| formula | case | functional | result |
|---|---|---|---|
| gaseous Ge(Me-amd)2 | name: bis(N,N'-dimethylacetamidinato)germanium | ωB97M-V//ωB97X-D3(BJ) | N 2p share of the orbital emptied by vertical ionization 31 %; Ge 4p share of the orbital emptied by vertical ionization 30 %; Ge 4s share of the orbital emptied by vertical ionization 23 %; C 2p share of the orbital emptied by vertical ionization 8 %; root-mean-square radius of the orbital emptied by vertical ionization 2.1 Å |
| gaseous YH(NEtMe)2 | name: bis(ethylmethylamido)hydridoyttrium | ωB97M-V//ωB97X-D3(BJ) | N 2p share of the orbital emptied by vertical ionization 71 %; H 1s share of the orbital emptied by vertical ionization 14 %; Y 4d share of the orbital emptied by vertical ionization 6 %; C 2p share of the orbital emptied by vertical ionization 5 %; root-mean-square radius of the orbital emptied by vertical ionization 1.7 Å |
| gaseous InCl2(iPr-amd) | name: dichloro(N,N'-diisopropylacetamidinato)indium | ωB97M-V//ωB97X-D3(BJ) | N 2p share of the orbital emptied by vertical ionization 86 %; C 2p share of the orbital emptied by vertical ionization 8 %; root-mean-square radius of the orbital emptied by vertical ionization 1.9 Å |